Crystal	Space group	Theory	Result
Cs$_2$AgPuI$_6$ (cesium silver plutonium iodide)	C2/m	r²SCAN+U	net magnetization 0.0 Bohr magnetons per atom
La$_2$MnPd$_4$Ge$_3$ (lanthanum manganese palladium germanide)	P$\bar{4}$m2	r²SCAN	ρλ product along the least favorable axis 61.6 ×10⁻¹⁶ Ω m²
C$_{16}$H$_{15}$NO	P1	r²SCAN+rVV10	second-order elastic constant C$_{44}$ 5.4 GPa; second-order elastic constant C$_{55}$ 7.2 GPa; second-order elastic constant C$_{66}$ 3.4 GPa; second-order elastic constant C$_{14}$ -1.2 GPa; second-order elastic constant C$_{15}$ 0.3 GPa; second-order elastic constant C$_{16}$ -0.5 GPa
Pd3Ag2Ga	Cmmm	r²SCAN	N(E$_F$) 0.26 per eV per atom
MnTi2Se4	C2/m	r²SCAN	nearest-neighbour Ti–Se distance 2.55 Å; nearest-neighbour Mn–Se distance 2.63 Å
intermetallic Cu$_2$Au$_7$Al$_2$	C2/m	r²SCAN	average volume per atom 17 A^3/atom
intermetallic VFeRh$_2$	I4/mmm	r²SCAN	optical dielectric constant (real part, 633 nm) -0.83; imaginary dielectric function ε$_2$(633 nm) 40
intermetallic LaPdAg	P$\bar{6}$2m	r²SCAN	N(E$_F$) 0.53 per eV per atom